First-principles data

HISS gives the neutral La vacancy (V$_{La}$) (6-fold site) in CuLa$_3$N$_3$ in P4/mmm, tetragonal (28-atom cell) a DOS within ~0.4 eV of E$_F$ of 0.127 states/eV per atom. r2SCAN+SOC gives a neutral Pt antisite on the Se site (Pt$_{Se}$) in PtLa$_2$Se in P6$_3$/mmc, hexagonal (32-atom cell) a DOS within ~0.4 eV of E$_F$ of 0.608 states/eV per atom. hybrid DFT (HSE06) gives the neutral Cu vacancy (V$_{Cu}$) in Cu$_2$Co$_3$Y in P6/mmm, hexagonal (36-atom cell) a DOS within ~0.4 eV of E$_F$ of 0.318 states/eV per atom, a degree of spin polarisation around E$_F$ of -0.77 %, a total spin moment m$_s$ of the cell of 27.02 μB and a maximum local spin moment of 1.865 μB. DFT (r2SCAN) predicts that Au$_2$PtLa$_8$ in C2/m, monoclinic has a DOS within ~0.4 eV of E$_F$ of 0.958 states/eV per atom. DFT (r2SCAN) predicts that a substitutional P impurity at the S site (P$_{S}$) in TiCu$_2$AgS$_4$ in I$\bar{4}$2m, tetragonal (1 in 16) has a DOS within ~0.4 eV of E$_F$ of 0.468 states/eV per atom. hybrid DFT (HSE06) gives a neutral Al vacancy in Zr2Pd4ZnAl in P-3m1 (72-atom cell) a DOS within ~0.4 eV of E$_F$ of 0.477 states/eV per atom. mTASK gives Y$_5$Ge$_3$O in P6$_3$/mcm, hexagonal a DOS within ~0.4 eV of E$_F$ of 0.328 states/eV per atom. DFT (r2SCAN) gives Sc3Ir2Ga3 in P31m a DOS within ~0.4 eV of E$_F$ of 0.568 states/eV per atom. DFT-PBEsol gives the neutral Ba vacancy (V$_{Ba}$) (next to 12 Ba and 2 Mg) in MgBa$_8$ in I4/mmm, tetragonal (27-atom cell) a DOS within ~0.4 eV of E$_F$ of 1.473 states/eV per atom. DFT (r2SCAN) predicts that PdPtMg$_2$ in Cmmm, orthorhombic has a DOS within ~0.4 eV of E$_F$ of 0.230 states/eV per atom. DFT-PBEsol gives a substitutional Hg impurity at the Ga site (Hg$_{Ga}$) in Ga$_2$Rh$_3$La in P6/mmm, hexagonal (5.56% Hg) (remark: doubtful) a DOS within ~0.4 eV of E$_F$ of 0.491 states/eV per atom. hybrid DFT (HSE06) gives a substitutional Zn impurity at the Ga site (Zn$_{Ga}$) in Ga$_3$Ru$_2$La in P6/mmm, hexagonal (1 in 18) a DOS within ~0.4 eV of E$_F$ of 0.583 states/eV per atom. DFT (r2SCAN) predicts that AgCu$_7$Sr$_2$As$_4$ in Pm, monoclinic (middle pair) has a DOS within ~0.4 eV of E$_F$ of 0.219 states/eV per atom and an energy change ΔE on forming the pair from isolated defects of -0.063 eV. BEEF-vdW gives AlY$_2$ in Pnma, orthorhombic a DOS within ~0.4 eV of E$_F$ of 0.946 states/eV per atom. DFT-PBEsol predicts that a substitutional Cl impurity at the O site (Cl$_{O}$) in Ti$_6$O in C2/m, monoclinic (1 in 4) has a DOS within ~0.4 eV of E$_F$ of 0.928 states/eV per atom. OFR2 predicts that L21 InAg$_2$Dy has a DOS within ~0.4 eV of E$_F$ of 1.412 states/eV per atom, a degree of spin polarisation around E$_F$ of -71.59 % and a maximum local spin moment of 4.552 μB. DFT-PBEsol predicts that Pd$_3$Mg$_2$Si in R$\bar{3}$m, rhombohedral has a DOS within ~0.4 eV of E$_F$ of 0.260 states/eV per atom. DFT-PBEsol gives the neutral Au vacancy (V$_{Au}$) (5-fold site) in Zn$_4$Au$_3$PdBa$_2$ in P$\bar{4}$m2, tetragonal (30-atom cell) a DOS within ~0.4 eV of E$_F$ of 0.442 states/eV per atom. hybrid DFT (HSE06) predicts that a neutral Au antisite on the Cu site (Au$_{Cu}$) (next to 1 Au and 11 Cu) in Cu$_4$Au in Immm, orthorhombic (35-atom cell) has a DOS within ~0.4 eV of E$_F$ of 0.223 states/eV per atom. r2SCAN+SOC predicts that a substitutional Ta impurity at the Ti site (Ta$_{Ti}$) (site 1 of 3) in Ga$_6$Ti$_{10}$C in P$\bar{3}$1m, trigonal (10% Ta) has a DOS within ~0.4 eV of E$_F$ of 0.778 states/eV per atom. DFT-PBEsol gives a substitutional Cd impurity at the In site (Cd$_{In}$) in InZr$_5$ in P$\bar{6}$2m, hexagonal (1 in 6) a DOS within ~0.4 eV of E$_F$ of 1.031 states/eV per atom. WC gives Ru$_3$Zr$_2$Hf in P$\bar{3}$m1, trigonal a DOS within ~0.4 eV of E$_F$ of 0.344 states/eV per atom. hybrid DFT (HSE06) predicts that Cu$_3$Au$_{13}$ in Amm2, orthorhombic (remark: doubtful) has a DOS within ~0.4 eV of E$_F$ of 0.211 states/eV per atom. DFT (r2SCAN) predicts that Sr substituting for Ca in CaAl3Ge in P1 (1 in 5) has a DOS within ~0.4 eV of E$_F$ of 0.395 states/eV per atom. HISS gives the neutral Zn vacancy (V$_{Zn}$) in ZnFe$_4$W in F$\bar{4}$3m, cubic (24-atom cell) a DOS within ~0.4 eV of E$_F$ of 0.393 states/eV per atom, a degree of spin polarisation around E$_F$ of -20.87 %, a total spin moment m$_s$ of the cell of 33.09 μB and a maximum local spin moment of 2.859 μB. hybrid DFT (HSE06) predicts that a substitutional Pb impurity at the Sb site (Pb$_{Sb}$) (5-fold site) in Rh$_4$ZrLa$_2$Sb$_3$ in P$\bar{4}$m2, tetragonal (1 in 9) has a DOS within ~0.4 eV of E$_F$ of 0.483 states/eV per atom. WC predicts that the neutral Ga vacancy (V$_{Ga}$) (5-fold site) in Ga$_2$ZnAuCa in Imm2, orthorhombic (25-atom cell) has a DOS within ~0.4 eV of E$_F$ of 0.405 states/eV per atom. DFT-PBEsol gives Ru$_3$FeCa$_2$Si$_2$P$_2$ in C2, monoclinic a DOS within ~0.4 eV of E$_F$ of 0.529 states/eV per atom and a mixing energy relative to CaFe$_2$SiP and CaRu$_2$SiP in the I4mm structure of 14.28 meV per atom. rVV10 gives Pt$_3$TeS$_3$Se$_2$ in P3m1, trigonal a DOS within ~0.4 eV of E$_F$ of 0.270 states/eV per atom. r2SCAN-L gives the neutral Al vacancy (V$_{Al}$) in AlGa$_2$Ni in P2$_1$/m, monoclinic (24-atom cell) a DOS within ~0.4 eV of E$_F$ of 0.318 states/eV per atom. DFT-PBEsol predicts that Pt$_5$Pd$_4$ in I4/mmm, tetragonal has a DOS within ~0.4 eV of E$_F$ of 1.605 states/eV per atom, a G$_{VRH}$ of 66.71 GPa, a Hill-averaged Young's modulus of 183.9 GPa, an elastic stiffness constant C$_{11}$ of 350.5 GPa, an elastic stiffness constant C$_{12}$ of 183.0 GPa and an elastic stiffness constant C$_{13}$ of 221.4 GPa. DFT-PBEsol predicts that a substitutional N impurity at the O site (N$_{O}$) (next to 2 Ag) in AgBa$_2$O$_3$ in Immm, orthorhombic (1 in 15) has a DOS within ~0.4 eV of E$_F$ of 0.182 states/eV per atom.